Simulation summary

H-covered Ru(0001) (θ = 1 ML, fcc sites), C atom (in C4H9O; bonded to 2 H, O and C) of reacted butanal (turned into C4H9O (with H from the slab, on Ru)), surface coverage 0.99 nm⁻² | r2SCAN on r2SCAN+rVV10 geometries (remark: other products may be lower) | Bader charge of C (ground state): 0.47 e | Bader charge of C (with the core hole, counting its charge): -0.61 e | adsorbate's gain of Bader electrons with the core hole (which overstates the charge transfer): 0.44
SiO₂ (amorphous, 4.1 surface OH per nm²), C atom (in a molecule with no bond to the surface; bonded to 2 H, C and Ru) of intact adsorbed RuCpEt(CO)2, surface coverage 0.69 nm⁻² | r2SCAN on r2SCAN+rVV10 geometries (remark: one small patch, and a learned potential made the glass; the surface is metastable, as it has a lower form) | Bader charge of C (ground state): -0.16 e | Bader charge of C (with the core hole, counting its charge): -1.06 e | adsorbate's gain of Bader electrons with the core hole (which overstates the charge transfer): 0.05
bare (110)-oriented molybdenum surface, C atom (bonded to 3 H and Al) of intact adsorbed AlMe2(OiPr), surface coverage 0.89 nm⁻² | r2SCAN on r2SCAN+rVV10 geometries (remark: at best metastable, as a reacted form is lower) | Bader charge of C (ground state): -0.71 e | Bader charge of C (with the core hole, counting its charge): -1.36 e | adsorbate's gain of Bader electrons with the core hole (which overstates the charge transfer): 0.57